| formula | system | method | remark | work function [eV] |
|---|---|---|---|---|
| Hf2ZnN | slab model of the (11-20) surface, film thickness ~10 Å, plane indexed on the ordered lattice, Mg replacing the outermost Zn atoms | HSE03 | doubtful: this k-mesh is coarse for a metal | 3.43 |